crystal & system & theory & remark & result \\
\hline
the gas-phase protolysis SiH(CH3)3 + N2H4 → Si(CH3)3(NHNH2) + H2 & - & r2SCAN-D4//ωB97X-D3(BJ) & the same calculation in ωB97M-V missed its lab check on activation energies & enthalpy of activation at 298 K (singlet pathway, from separated reactants) 148.5 kJ mol⁻¹ \\
gas-phase reaction Hf(nPr)Cl3 → HfHCl3 + propene & - & ωB97M(2)//PBE0-D3(BJ) & not checked against measurements; the saddle lies below the separated products & single-step enthalpy barrier at 298 K 115.3 kJ mol⁻¹ \\
gas-phase ligand exchange Ru(CH3)Cp(CO)2 + Si2H6 → RuHCp(CO)2 + CH3SiH2SiH3 & - & PW6B95-D3(BJ)//ωB97X-D3(BJ) & not checked against measurements; part of the path wasn't followed, so the barrier may be higher & enthalpy of activation at 298 K (singlet pathway, from separated reactants) 168.1 kJ mol⁻¹ \\
the gas-phase reaction TaBr5 + H2 → TaHBr4 + HBr & - & r2SCAN-D4//PBE0-D3(BJ) & not checked against measurements; the saddle lies below the separated products & single-step enthalpy barrier at 298 K from separated reactants 102.3 kJ mol⁻¹ \\
the gas-phase ligand exchange GeH4 + Al(CH3)3 → GeH3CH3 + AlH(CH3)2 & - & PBE0-D3(BJ)//ωB97X-D3(BJ) & not checked against measurements & enthalpy of activation at 298 K (singlet pathway, from separated reactants) 98.5 kJ mol⁻¹ \\
gas-phase reaction Rh(thd)(cod) + H2 → RhH(cod) + Hthd & cod: 1,5-cyclooctadiene, thd: 2,2,6,6-tetramethyl-3,5-heptanedionato & ωB97M-V//PBE0-D3(BJ) & not checked against measurements; the saddle lies below the separated products; oxidative addition wasn't searched & single-step enthalpy barrier at 298 K from separated reactants 113.6 kJ mol⁻¹; ΔG^‡ at 298 K, 1 bar for one step, referenced to isolated reactants 146 kJ mol⁻¹; ΔG^‡ at 500 K, 1 bar for one step, referenced to isolated reactants 170 kJ mol⁻¹; ΔG^‡ at 700 K, 1 bar for one step, referenced to isolated reactants 195 kJ mol⁻¹ \\
gas-phase reaction TeH(NEt2) → TeH(NHEt) + C2H4 & - & ωB97M(2)//PBE0-D3(BJ) & not checked against measurements & single-step enthalpy barrier at 298 K 268.6 kJ mol⁻¹ \\
the gas-phase reaction In(OEt)3 + H2S → In(OEt)2(SH) + EtOH & - & r2SCAN-D4//PBE0-D3(BJ) & not checked against measurements; the reactants first form a complex; the barrier from the reactants' complex may be much higher & single-step enthalpy barrier at 298 K from separated reactants -54.7 kJ mol⁻¹ \\
gas-phase addition pathway from OsO$_4$ + HCHO to OsO$_2$(HCOO)(OH) & - & PBE0-D3(BJ)//ωB97X-D3(BJ) & not checked against measurements & enthalpy of activation at 298 K (singlet pathway, from separated reactants) 78.9 kJ mol⁻¹ \\
gas-phase reaction Sc(Me-amd)Cp2 → Sc(CH3)Cp2 + CH3NCNCH3 & Me-amd: N,N'-dimethylacetamidinate & ωB97M-V//PBE0-D3(BJ) & this method missed its lab check on main-group barriers; the saddle lies below the separated products; a bond opens before this saddle, over an unknown barrier & single-step activation enthalpy at 298 K 245.3 kJ mol⁻¹ \\
the gas-phase reaction Mo(acac)3 → Mo(acac)2(CH3) + CH3C(O)CHCO & acac: acetylacetonate & rev-vdW-DF2//PBE0-D3(BJ) & the same calculation in ωB97M-V missed its lab check on main-group barriers; the saddle lies below the separated products; a bond opens before this saddle, over an unknown barrier & single-step activation enthalpy at 298 K 222.0 kJ mol⁻¹ \\
gas-phase oxidative addition of Si$_2$H$_6$ to [Rh(acac)(cod)] to give [Rh(SiH$_3$)$_2$(acac)(cod)] & acac: acetylacetonate, cod: 1,5-cyclooctadiene & ωB97M-V//ωB97X-D3(BJ) & this method missed its lab check on activation energies & enthalpy of activation at 298 K (singlet pathway, from separated reactants) 42.2 kJ mol⁻¹ \\
gas-phase reaction BH2(NiPr2) → BH3 + iPrN=CMe2 & - & ωB97M-V//PBE0-D3(BJ) & not checked against measurements; the saddle lies below the separated products & single-step enthalpy barrier at 298 K 186.4 kJ mol⁻¹; one-step Gibbs energy of the transition state relative to the reactants at 298 K and 1 bar 185 kJ mol⁻¹; one-step Gibbs energy of the transition state relative to the reactants at 500 K and 1 bar 183 kJ mol⁻¹; one-step Gibbs energy of the transition state relative to the reactants at 700 K and 1 bar 181 kJ mol⁻¹ \\
homogeneous gas reaction SiBr$_4$ + SiCl$_3$ → SiBr$_3$ + SiBrCl$_3$ (abstraction route) & - & r2SCAN-D4//ωB97X-D3(BJ) & the same calculation in ωB97M-V missed its lab check on activation energies & activation enthalpy ΔH‡ at 298 K for the doublet pathway from isolated reactants 14.9 kJ mol⁻¹ \\
gas-phase reaction SnEt4 + H2O → SnEt3(OH) + C2H6 & - & r2SCAN-D4//PBE0-D3(BJ) & not checked against measurements; the barrier from the reactants' complex may be much higher & single-step enthalpy barrier at 298 K from separated reactants 113.6 kJ mol⁻¹ \\
the gas-phase reaction cyclo[CH(SiH3)CHCHCHCH] → CpH + SiH2 & - & r2SCAN+rVV10//PBE0-D3(BJ) & the same calculation in ωB97M-V missed its lab check on main-group barriers; the saddle lies below the separated products & single-step activation enthalpy at 298 K 263.0 kJ mol⁻¹ \\
gas-phase reaction SiCl(CH3)3 + C6H5OH → Si(CH3)3(OC6H5) + HCl & second reactant: a molecular model of a phenolic hydroxyl; surface modeled: an oxidised carbon mask, or a resist & ωB97M-V//ωB97X-D3(BJ) & not checked against measurements & enthalpy of activation at 298 K (singlet pathway, from separated reactants) 103.9 kJ mol⁻¹ \\
the gas-phase reaction MoCl5 + C6H5OH → Mo(OC6H5)Cl4 + HCl & second reactant: a molecular model of a phenolic hydroxyl; surface modeled: an oxidised carbon mask, or a resist & r2SCAN-D4//ωB97X-D3(BJ) & not checked against measurements & activation enthalpy ΔH‡ at 298 K for the doublet pathway from isolated reactants -5.7 kJ mol⁻¹ \\
gas-phase reaction ScEt3 + NH3 → ScEt2(NH2) + C2H6 & - & PBE0-D3(BJ) & not checked against measurements; the reactants first form a complex; the barrier from the reactants' complex may be much higher & single-step enthalpy barrier at 298 K from separated reactants -53.7 kJ mol⁻¹; activation entropy ΔS‡ at 298 K and 1 bar, elementary step, referenced to the isolated reactants -154 J/(mol K) \\
gas-phase reaction NiHCl → Ni + HCl & - & ωB97M-V//PBE0-D3(BJ) & not checked against measurements; the program warned about an electronic state & single-step enthalpy barrier at 298 K 179.8 kJ mol⁻¹; one-step Gibbs energy of the transition state relative to the reactants at 298 K and 1 bar 180 kJ mol⁻¹; one-step Gibbs energy of the transition state relative to the reactants at 500 K and 1 bar 180 kJ mol⁻¹; one-step Gibbs energy of the transition state relative to the reactants at 700 K and 1 bar 181 kJ mol⁻¹ \\
the gas-phase reaction BiH3 + H2O → BiH2(OH) + H2 & - & CCSD(T)//PBE0-D3(BJ) & not checked against measurements; the barrier from the reactants' complex may be much higher & single-step enthalpy barrier at 298 K from separated reactants 165.6 kJ mol⁻¹ \\
gas-phase reaction Ir(EtCp)(CO)2 + NH3 → Ir(NH2)(CO)2 + EtCpH & - & PBE0-D3(BJ) & not checked against measurements; the saddle lies below the separated products; the barrier from the reactants' complex may be much higher & single-step enthalpy barrier at 298 K from separated reactants 106.4 kJ mol⁻¹; activation entropy ΔS‡ at 298 K and 1 bar, elementary step, referenced to the isolated reactants -157 J/(mol K) \\
gas-phase reaction WO2Br2 + SiH4 → WO2HBr + SiH3Br & - & CCSD(T)//PBE0-D3(BJ) & not checked against measurements & single-step enthalpy barrier at 298 K from separated reactants 109.9 kJ mol⁻¹ \\
reaction NiCl$_2$(g) + Si$_2$H$_6$(g) → Ni(SiH$_3$)Cl(g) + SiH$_3$Cl(g) & - & r2SCAN-D4//ωB97X-D3(BJ) (ωB97X-V for some structures) & not checked against measurements; the saddle lies below the separated products & ΔH‡(298 K) relative to separated reactants on the triplet surface 16.8 kJ mol⁻¹ \\